| crystal | space group | system | method | remark | result |
|---|---|---|---|---|---|
| model structure 2 for the SiO2-on-Si(001) system | - | Si atom (bonded to 4 Si at 2.39 to 2.56 Å; 1.4 Å from the defect's centre; 1.0 Å into the Si from the interface) at an O vacancy (charge 0; 0.2 Å into the amorphous SiO2 from the interface) in a stack | r2SCAN ΔSCF on HSE06 geometries | atoms' shifts narrowly missed their lab check; one small model of the interface; the frozen core made Si's shifts 12% too large in test molecules | Si 2p core-level shift (CLS) referenced to the same atom in the defect-free cell -0.73 eV |
| SiO2/Si3N4 | - | Si atom (bonded to 4 O at 1.58 to 1.75 Å; 2.6 Å from the defect's centre; 1.2 Å into the amorphous SiO2 from the interface) at an O vacancy (charge +2; 2.7 Å into the amorphous SiO2 from the interface) in a stack | r2SCAN ΔSCF on HSE06 geometries | atoms' shifts narrowly missed their lab check; one small model of the interface; a final state kept from drawing electrons into an empty level; the frozen core made Si's shifts 12% too large in test molecules | Si 2p core-level shift (CLS) referenced to the same atom in the defect-free cell 1.93 eV |
| β-N4Si3 | - | C_N–C_N center, charge 0, on the N site with 3 Si at 1.73 Å, atom: Si with 3 N at 1.72 to 1.74 Å and 1 C at 1.88 Å, 1.9 Å from the defect | HSE06 ΔSCF on r2SCAN geometries | such values missed their lab check; the frozen core may make Si's shifts 10 to 20% too large | Si 2p BE shift vs. pristine crystal -0.41 eV |
| diamond cubic Si | - | point defect C_Si, charge 0, atom: Si with 1 C at 2.02 Å and 3 Si at 2.40 Å, 2.0 Å from the defect | r2SCAN ΔSCF | such values missed their lab check; one k-point can split like atoms by about 0.3 eV; the frozen core may make Si's shifts 10 to 20% too large; r2SCAN's shift here is over 100% off that measured for like bonds | Si 2p BE shift vs. pristine crystal 0.65 eV; initial-state Si 2p binding-energy shift with respect to the pristine crystal 0.64 eV; core-hole screening component of the silicon 2p XPS chemical shift vs. the defect-free crystal 0.01 eV |
| zinc-blende Si0.5Ge0.5 | #216 | point defect Se_Si, an ordered alloy, charge 0, atom: Si with 4 Ge at 2.38 to 2.40 Å, 3.9 Å from the defect | HSE06 ΔSCF on r2SCAN geometries | such values missed their lab check; one k-point can split like atoms by about 0.3 eV; the frozen core may make Si's shifts 10 to 20% too large | Si 2p BE shift vs. pristine crystal 0.09 eV |
| SiO2/4H-SiC stack with (0001) and (000-1) interfaces | - | Si atom (bonded to 4 C at 1.84 to 1.89 Å; 1.8 Å from the defect's centre; 1.4 Å into the 4H-SiC from the interface at the C face (000-1) of 4H-SiC) at a C dangling bond (backed by three Si) (charge 0; spin moment 1 μB; 0.9 Å into the 4H-SiC from the interface at the C face (000-1) of 4H-SiC) in a stack | HSE06 ΔSCF | atoms' shifts narrowly missed their lab check; one small model of the interface; the mean of any spin-split line; the frozen core made Si's shifts 12% too large in test molecules | Si 2p XPS peak shift toward higher binding energy relative to the mean line inside defect-free 4H-SiC -0.02 eV |
| (001)Si/Si4O5N2 structure | - | Si atom (bonded to 4 Si at 2.36 to 2.47 Å; 1.9 Å from the defect's centre; 5.9 Å into the Si from the interface) at a Si vacancy (charge -1; spin moment 1 μB; 5.1 Å into the Si from the interface) in a stack | r2SCAN ΔSCF on HSE06 geometries | atoms' shifts narrowly missed their lab check; one small model of the interface; the mean of any spin-split line; atoms move off their sites; the defect has rebonded away from its first site; the frozen core made Si's shifts 12% too large in test molecules | ΔBE(Si 2p) vs. the interior mean of defect-free Si -0.31 eV |
| 4H-SiC | P63mc | F on C's site next to interstitial F, 4H polytype, charge 0, on the C site with 4 Si at 1.89 Å, atom: Si with 1 F at 1.74 Å and 3 C at 1.83 to 1.85 Å, 1.7 Å from the defect | r2SCAN ΔSCF | such values missed their lab check; the frozen core may make Si's shifts 10 to 20% too large; less sure, as charge may have moved towards the hole | ΔE_B(Si 2p) relative to the same site in the perfect lattice 0.37 eV; Si 2p XPS chemical shift vs. the mean of all silicon sites in the defect-free crystal 0.35 eV; core-hole screening component of the silicon 2p XPS chemical shift vs. the same crystallographic site in the defect-free crystal -0.44 eV |